Simulation summary

Formula & Space group & Case & Theory & Remark & Result & observed \\
\hline
a-Ti0.8Ga0.2O1.9 on top of 4H-SiC & - & - & r²SCAN & a learned potential made the glass & insulator density 3.48 g/cm³; insulator's optical permittivity 4.27 & - \\
Au(111) on SiO2(0001) (quartz structure) & - & - & r2SCAN+rVV10 with HSE06 band edges & - & electron barrier 3.08 eV & Au on SiO2 (amorphous): Schottky barrier for electrons 4.1 eV (film, metal Fermi level to oxide conduction band edge) \\
InP(100) covered by NbRuSb(100), coincidence cell 2 & - & - & r2SCAN+rVV10 with HSE06 band edges & - & valence offset (film less substrate) 0.363 eV; conduction offset (film less substrate) -0.0259 eV & - \\
ZnSiAs2(101) covered by GaAs(110), coincidence cell 2 & - & - & r2SCAN+rVV10 with HSE06 band edges & - & valence offset (film less substrate) -0.322 eV; conduction offset (film less substrate) -0.710 eV & - \\
NaTlO2(10-14) covered by Rb2O(100) & - & - & r2SCAN+rVV10 with HSE06 band edges & - & valence offset (film less substrate) 1.23 eV; conduction offset (film less substrate) 2.15 eV & - \\
Al2TiO5(010) covered by BaTiF6(01-12) & - & - & r2SCAN+rVV10 with HSE06 band edges & - & valence offset (film less substrate) -2.73 eV; conduction offset (film less substrate) -0.812 eV & - \\
Cu2LiSn & P63/mmc & compare: mixture & GGA-PBEsol & - & volume in PBEsol 14.72 Å³ per atom; formation energy in PBEsol -0.199 eV per atom & - \\
BP(110) deposited on MgWO4(010) & - & - & r2SCAN+rVV10 & - & work of separation 0.313 J/m²; shortest distance across 1.48 Å; interface dipole 1.31 eV & - \\
KNiF3(100) deposited on Bi2OS2(001) & - & - & r2SCAN+rVV10 & - & work of separation 1.24 J/m²; shortest distance across 2.40 Å; interface dipole 0.635 eV & - \\
a-Si0.6La0.4O1.31N0.33 on top of 4H-SiC & - & - & r2SCAN with hybrid band edges & a learned potential made the glass; this method failed a lab check: barrier for electrons & electron barrier 1.41 eV & - \\
bilayer with WSeTe on top of ZrS2 & - & - & r2SCAN+rVV10 with HSE06 band edges & unreliable, as it has next to no gap & electron barrier from the lower sheet into the upper 1.32 eV & - \\
Ir3Co deposited on a-HfSiO4 & - & - & r²SCAN & a learned potential made the glass & work function of the parted electrode 4.98 eV; unrelaxed work of separation 1.02 J/m² & - \\
Ni3P(100) deposited on cubic TaN(100) & - & - & r2SCAN+rVV10 & - & work of separation 3.31 J/m²; shortest distance across 1.91 Å; contact potential 1.69 eV & - \\
P63/mmc Be(0001) on Pn-3m SiC2N4(111) & - & - & r2SCAN+rVV10 & this method failed a lab check: work of separation & work of separation 0.830 J/m² & - \\
(100) spinel zinc gallium oxide surface & Fd-3m & - & r²SCAN & - & ionization potential 6.34 eV & - \\
MnIr(110) deposited on Sb2S3(100) & - & - & r2SCAN+rVV10 & this method failed a lab check: work of separation & work of separation 2.44 J/m² & - \\